Pb2BiTaO6 (Amm2) by GGA-PBEsol => formation energy from the elements -1.74 eV per atom